Computed values

Q: What does r2SCAN+rVV10 give for the band of the bend of OH bonded to Si (mixed with the Si-O stretch of OH bonded to Si; motion of the slab's own bonds; the 2nd highest in wavenumber of 3 such; one mode per cell) at the reacting site before the step O-H* + O-Si(nPr)Cl2* → (O)2Si(nPr)Cl* + HCl (earlier: Si(nPr)Cl3 binds at O-H and loses Cl as HCl) on OH-terminated amorphous SiO2 (4.1 OH nm⁻²) (A_cell = 1.5 nm²) (remark: not checked against measurements; one small patch, and a learned potential made the glass)?
A: The infrared intensity (per cell, field normal to the surface) is 45 km/mol.